mBEEF gives La2CoAg3Si4 in C222 (remark: not the ground state; doubtful: it includes the strain energy of another functional's geometry) an energy of mixing from LaAg2Si2 and LaCo2Si2 in the I4/mmm structure of 23.75 meV/atom.